| Compound | Space group | Theory | Theoretical bandgap [eV] |
|---|---|---|---|
| triclinic Mg$_3$CrV$_2$F$_{12}$ | P$\bar{1}$, #2 | HSE | 3.8 |
| rhombohedral Cu$_3$VTeS$_3$ | R3m, #160 | HSE | 1.6 |
| tetragonal Li$_2$PbSiTe$_4$ | I$\bar{4}$2m, #121 | HSE | 1.4 |
| NaBi4Mg2O4F9 | C2/c | G0W0 with spin-orbit coupling | 4.8 |
| KNa2PO4 | Pna21 | GGA-PBEsol | 4.3 |
| trigonal Mg$_2$CdAs$_2$ | P$\bar{3}$m1, #164 | TASK | 1.2 |
| orthorhombic TiTaIrPtSi$_2$ | Pmm2, #25 | HSE | 1.2 |
| monoclinic Cs$_2$Te$_2$Se | Cc, #9 | GGA-PBEsol | 0.7 |